r²SCAN+rVV10 on r²SCAN geometries gives one impact of a neutral 15 eV He atom on uncovered W(100) substrate (incident along the normal, on a line that passes 1.86 Å from W at the top and 1.99 Å from W at the top, slab at 0 K, at the moment of the greatest force on the projectile) (remark: not checked against measurements; one trajectory, not a mean) a potential energy relative to the slab at rest and the projectile at infinity of 14.02 eV. RPBE on r²SCAN geometries gives one impact of a neutral 5 eV Ar atom on graphite cut parallel to the (0001) plane (snapshot at maximum force on the projectile, 60° off normal, 0 K slab, initial line of flight 1.79 and 1.37 Å from two outermost-layer C atoms) (remark: not checked against measurements; one trajectory, not a mean) a potential energy relative to the slab at rest and the projectile at infinity of 1.16 eV. r²SCAN+rVV10 on r²SCAN geometries gives one impact of a neutral 35 eV Ar atom on surface-fluorinated monoclinic HfO2(-111) (F areal density 18.3 nm⁻²) (incident along the normal, aimed at a point 0.1 Å from the middle of the widest gap between the top atoms, on a line that passes 1.73 Å from F 1.0 Å above the top and 1.85 Å from F 0.3 Å above the top, slab at 0 K, at the moment of the greatest force on the projectile) (remark: not checked against measurements; one trajectory, not a mean) a potential energy relative to the slab at rest and the projectile at infinity of 25.07 eV. r²SCAN+rVV10 on r²SCAN geometries predicts that one impact of a neutral 5 eV H atom on uncovered Mo(110) substrate (θi = 0° from the normal, aim point 0.1 Å off the topmost Mo, impact parameter b = 0.10 Å (top Mo) and 1.47 Å (Mo, 2.1 Å deep), T_slab = 0 K, at peak projectile force F_max) (remark: not checked against measurements; one trajectory, not a mean; leaves out the loss to the electrons, which may be larger) has a potential energy relative to the slab at rest and the projectile at infinity of 4.93 eV. RPBE on r²SCAN geometries predicts that one impact of a neutral 14.3 eV Xe atom on uncovered Pt(111) substrate (snapshot at maximum force on the projectile, 45° off normal, 0 K slab, initial line of flight 1.09 and 1.00 Å from two outermost-layer Pt atoms) (remark: not checked against measurements; one trajectory, not a mean) has a potential energy relative to the slab at rest and the projectile at infinity of 7.08 eV. DFT (r2SCAN) gives one impact of a neutral 35 eV Ar atom on 1L-MoS2 (incident along the normal, aimed at a point 0.1 Å from the middle of the widest gap between the top atoms, on a line that passes 1.73 Å from S at the top and 1.87 Å from S at the top, slab at 0 K, at the moment of the greatest force on the projectile) (remark: not checked against measurements; one trajectory, not a mean) a potential energy relative to the slab at rest and the projectile at infinity of 11.91 eV. RPBE on r²SCAN geometries gives one impact of a neutral 25 eV Ar atom on restructured variant of non-crystalline Si3N4 carrying both NH and F (incident along the normal, on a line that passes 0.33 Å from H 1.0 Å below the top and 0.78 Å from N 1.8 Å below the top, slab at 0 K, at the moment of the greatest force on the projectile) (remark: not checked against measurements; one trajectory, not a mean; a learned potential made the glass) a potential energy relative to the slab at rest and the projectile at infinity of 8.52 eV. PBEsol on r²SCAN geometries predicts that one impact of a neutral 50 eV Ar atom on Si(100)-(2×1), with one Cl on each dimer atom (incident at 55° from the normal, on a line that passes 1.76 Å from Cl 1.9 Å above the top and 0.50 Å from Cl 1.9 Å above the top, slab at 0 K, at the moment of the greatest force on the projectile) (remark: not checked against measurements; one trajectory, not a mean) has a potential energy relative to the slab at rest and the projectile at infinity of 20.41 eV. r²SCAN+rVV10 on r²SCAN geometries gives one impact of a neutral 25 eV Ar atom on initially bare Cu(111), after adding 9.1 Cl per nm² (incident along the normal, aimed at a point 0.1 Å from the middle of the widest gap between the top atoms, on a line that passes 0.09 Å from Cu 0.5 Å below the top and 1.39 Å from Cu 2.5 Å below the top, slab at 0 K, at the moment of the greatest force on the projectile) (remark: not checked against measurements; one trajectory, not a mean) a potential energy relative to the slab at rest and the projectile at infinity of 16.14 eV. RPBE on r²SCAN geometries gives one impact of a neutral 25 eV Ar atom on clean Si0.5Ge0.5(100)-p(2×2) surface with buckled dimers (incident along the normal, on a line that passes 0.68 Å from Ge 4.4 Å below the top and 1.25 Å from Si 5.8 Å below the top, slab at 0 K, at the moment of the greatest force on the projectile) (remark: not checked against measurements; one trajectory, not a mean) a potential energy relative to the slab at rest and the projectile at infinity of 18.09 eV.